ZrBi(001) surface in P213, 5.8 Å thick film; r²SCAN+rVV10+SOC; calculated band gap: 0.00 eV
In8Te5SeS2, sheet; PBEsol; energy of mixing from In4Se3S and In4Te3S as such sheets: 0.094 meV/atom
Zr6C3O2(110) surface in C2/m, 14.1 Å thick film; PBEsol; work function: 3.29 eV
CuSn2 in Fm-3m, (110) surface, 11.3 Å film; PET-OMAD-S (machine-learned potential); surface energy: 0.59 J/m²
MgPbSn4Se6 in P2/m, neutral Sn vacancy (site 2 of 2), 24-atom cell, from the pure elements; HSE06 (remark: doubtful: it includes the strain energy of another functional's geometry); formation energy: 0.71 eV
In4GaP3As2 in Imm2; PBEsol; formation energy: -0.22 eV per atom
In2SbBi in I-42d, (110) surface, 4.7 Å film; SCAN (remark: doubtful: it includes the strain energy of another functional's geometry); surface energy: 0.35 J/m²
Ca2MgS3 in P-3m1; PET-OMat-S (machine-learned potential); shear modulus (Hill average): 39.29 GPa; Young's modulus (Hill average): 97.29 GPa; elastic constant C11: 110.5 GPa; elastic constant C12: 37.26 GPa; elastic constant C13: 36.63 GPa; elastic constant C33: 115.1 GPa